Calculated properties

compound, case, theory, remark, static isotropic electronic polarizability α_iso [Å³]
gaseous ReOCl, name: chlorooxorhenium, ωB97M-V without VV10//ωB97X-D3(BJ), not checked against measurements, 9.12
gaseous AlOCl, name: chlorooxoaluminium, ωB97M-V without VV10//ωB97X-D3(BJ), not checked against measurements, 6.52
gaseous BHMe2, name: dimethylborane, ωB97M-V without VV10//ωB97X-D3(BJ), not checked against measurements, 6.25
gaseous Ge(OH)(acac), name: (acetylacetonato)(hydroxo)germanium, ωB97M-V without VV10//ωB97X-D3(BJ), not checked against measurements, 15.8
gaseous CH3OO, name: methylperoxyl radical, ωB97M-V without VV10//ωB97X-D3(BJ), not checked against measurements, 3.82
gaseous TiHF2, name: difluorohydridotitanium, ωB97M-V without VV10//ωB97X-D3(BJ), not checked against measurements, 5.64
gaseous ZrMe4, name: tetramethylzirconium, ωB97M-V without VV10//ωB97X-D3(BJ), not checked against measurements, 15.1
gaseous WOCl, name: chlorooxotungsten, ωB97M-V without VV10//ωB97X-D3(BJ), not checked against measurements, 8.92
gaseous PtO(OH)2, name: dihydroxooxoplatinum, ωB97M-V without VV10//ωB97X-D3(BJ), not checked against measurements, 7.39
gaseous MnBr(CO)2, name: bromodicarbonylmanganese, ωB97M-V without VV10//ωB97X-D3(BJ), not checked against measurements, 14.0
gaseous RuI2(CO)2, name: dicarbonyldiiodoruthenium, ωB97M-V without VV10//ωB97X-D3(BJ), not checked against measurements, 22.0
gaseous InMe2(CH2SiMe3), name: dimethyl(trimethylsilylmethyl)indium, ωB97M-V without VV10//ωB97X-D3(BJ), not checked against measurements, 20.6
gaseous BOBr, name: bromooxoboron, ωB97M-V without VV10//ωB97X-D3(BJ), not checked against measurements, 5.31
gaseous HfCp(OH)2, name: (cyclopentadienyl)dihydroxohafnium, ωB97M-V without VV10//ωB97X-D3(BJ), not checked against measurements, 15.6
gaseous InCpMe2, name: (cyclopentadienyl)dimethylindium, ωB97M-V without VV10//ωB97X-D3(BJ), not checked against measurements, 17.9
gaseous Pt(OAc), name: (acetato)platinum, ωB97M-V without VV10//ωB97X-D3(BJ), not checked against measurements, 9.41